| Formula | System | Functional | Remark | Result |
|---|---|---|---|---|
| vacant Si site near the boundary between Si₄O₅N₂ and a Si(001) substrate | depth 1.0 Å in Si (interface 1), 1 O + 3 Si coordination | TASK | one site in one model; a nearby site is lower; a lower state of another sort isn't counted; not converged with the cell's size; the same calculation in HSE06 missed its lab check | effective correlation energy U for defect charge q = -1 0.10 eV |
| interstitial H near the interface of HfSiO4 on Si(001) | 0.1 Å into the Si from interface 1, the upper (001) face of Si against HfSiO4, bonded to 1 O at charge +1, bonded to 1 Si at charge -1 | hybrid DFT (HSE06) | one site in one model; includes a wider rearrangement of the stack; its rebonding leaves an atom further out short of a bond; not converged with the cell's size; its depth differs with its charge; this method missed its lab check | effective correlation energy U for defect charge q = 0 -1.78 eV |